Q: What does r2SCAN+rVV10 give for a tellurium-on-iodine substitution (TeI) in yellow thallium iodide (1 in every 12 substituted)?
A: The calculated E_LUMO − E_HOMO is 0.000 eV.

Q: What does PBE give for Bi substituting for Se (site 4 of 5) in W3MoS3Se5 (P3m1) (1 in 15)?
A: The calculated E_LUMO − E_HOMO is 0.000 eV.

Q: What does PBEsol give for a neutral In vacancy (site 5 of 5) in In5P2As3 (Cm) (30-atom cell)?
A: The calculated E_LUMO − E_HOMO is 0.000 eV.

Q: What does r²SCAN give for a phosphorus-on-sulfur substitution (PS) (site 1 of 4) in trigonal S4TiZr (P-3m1) (with 12.5% phosphorus)?
A: The calculated E_LUMO − E_HOMO is 0.000 eV.

Task: estimate the HSE06 result for the neutral molybdenum vacancy (VMo) in hexagonal MoS4W (P-6m2) (supercell of 24 atoms) (remark: doubtful: the moment doesn't fit the electron count, so bands are partly filled on this k-mesh).
Answer: calculated E_LUMO − E_HOMO 0.000 eV, cell spin magnetic moment 1.5 μB and largest local spin magnetic moment μ_spin 0.188 μB

Task: estimate the WC result for a tin-on-gallium substitution (SnGa) (site 2 of 3) in monoclinic As4Ga3In2P (Cm) (1 in every 9 substituted).
Answer: calculated E_LUMO − E_HOMO 0.000 eV

Task: estimate the PBEsol result for an antimony-on-tellurium substitution (SbTe) in cinnabar-type mercury telluride (16.7% Sb-doped, under +2.25% (0001) epitaxial strain).
Answer: calculated E_LUMO − E_HOMO 0.000 eV

Q: What does PBE give for a carbon-on-germanium substitution (CGe) (site 3 of 4) in monoclinic Ge4Si3Sn (Cm) (with 6.25% carbon)?
A: The calculated E_LUMO − E_HOMO is 0.000 eV.

Task: estimate the PBE result for a neutral C-on-Ge antisite (site 2 of 3) in SnSi3CGe3 (P1) (32-atom cell).
Answer: calculated E_LUMO − E_HOMO 0.026 eV

Task: estimate the HSE06@PBE result for an antimony-on-germanium substitution (SbGe) (site 2 of 2) in monoclinic Ge3O8Si (C2) (1 in every 6 substituted).
Answer: calculated E_LUMO − E_HOMO 1.621 eV, cell spin magnetic moment 1 μB and largest local spin magnetic moment μ_spin 0.187 μB

Q: What does mBJ give for a neutral H interstitial in Mg3B2O6 (Pnnm) (44-atom cell)?
A: The calculated E_LUMO − E_HOMO is 3.788 eV.

Q: What does GFN1-xTB (tight binding) give for an aluminum-on-silicon substitution (AlSi) in rhombohedral Ge7Si (R3m) (1 in every 4 substituted)?
A: The calculated E_LUMO − E_HOMO is 0.000 eV.

Task: estimate the PBE+D3 result for the neutral magnesium vacancy (VMg) in orthorhombic calcium magnesium silicide (Pnma) (supercell of 24 atoms).
Answer: calculated E_LUMO − E_HOMO 0.000 eV

Task: estimate the HSE06 result for hexagonal GaN5Sr6 (P6_3/mcm).
Answer: calculated E_LUMO − E_HOMO 1.193 eV

Task: estimate the LDA result for GaB2As3 (P3m1) (remark: doubtful).
Answer: calculated E_LUMO − E_HOMO 0.121 eV

Task: estimate the PBE result for F substituting for O in antiperovskite Sr3PbO (Pm-3m) (1 in 7).
Answer: calculated E_LUMO − E_HOMO 0.000 eV

Task: estimate the PBE result for a neutral copper interstitial (Cu_i) in cubic GeSi7 (P-43m) (supercell of 32 atoms).
Answer: calculated E_LUMO − E_HOMO 0.000 eV

Task: estimate the LDA result for Sb substituting for Te (site 4 of 5) in Cd3Hg2Te5 (Cm) (1 in 15).
Answer: calculated E_LUMO − E_HOMO 0.000 eV

Q: What does HSE06@PBE give for vacancy-ordered double perovskite rubidium hexabromostannate (Fm-3m)?
A: The calculated E_LUMO − E_HOMO is 2.317 eV.

Q: What does PBEsol give for rhombohedral Ga2In5N7 (R3m)?
A: The calculated E_LUMO − E_HOMO is 0.000 eV.

Task: estimate the PBEsol result for a gallium-on-zinc substitution (GaZn) (next to 3 S and 1 Te) in rhombohedral STeZn2 (R3m) (with 12.5% gallium).
Answer: calculated E_LUMO − E_HOMO 0.000 eV

Q: What does HSE06@PBE give for a nitrogen-on-oxygen substitution (NO) (site 2 of 6) in monoclinic HgO8SSeZn (Pm) (1 in every 16 substituted)?
A: The calculated E_LUMO − E_HOMO is 2.010 eV, the cell spin magnetic moment is 1 μB and the largest local spin magnetic moment μ_spin is 0.303 μB.

Task: estimate the PBEsol+D3 result for the neutral aluminum vacancy (VAl) (site 1 of 2) in trigonal AlAs2Ga (P3m1) (32-atom supercell at +2.4% (0001) epitaxial strain) (remark: doubtful: the moment doesn't fit the electron count, so bands are partly filled on this k-mesh).
Answer: calculated E_LUMO − E_HOMO 0.000 eV

Q: What does PBEsol give for monoclinic NbP2Ta (Pc)?
A: The calculated E_LUMO − E_HOMO is 0.000 eV.